In experiments on ZrS2 (P-3m1), the thermal conductivity is 2.22 W/(m K). At the r2SCAN+rVV10 level, ZrS2 (space group P-3m1) shows a lattice contribution to the thermal conductivity along a at 300 K (Boltzmann transport, r2SCAN functional) of 16.70 W/m-K, a b-axis lattice thermal conductivity at 300 K from the Boltzmann transport equation with r2SCAN of 16.70 W/m-K, a κ$_{ph}$ ∥ c (300 K, BTE, r2SCAN) of 3.46 W/m-K, a phonon mean free path at which the normalized cumulative κ$_L$ reaches 0.5 (BTE with r2SCAN, T = 300 K) of 77.8 nm, a mean κ$_{lat}$ at 300 K with no phonon–isotope scattering (r2SCAN phonon BTE) of 12.46 W/m-K and a proportion of heat-carrying phonon scattering due to four-phonon interactions in an r2SCAN BTE calculation at 300 K of 6.7 %.
At the r2SCAN+rVV10 level, CuBiTe$_2$ (space group Pnma, no. 62) (remark: without LO-TO splitting) shows a top zone-centre optical mode of 177 cm-1.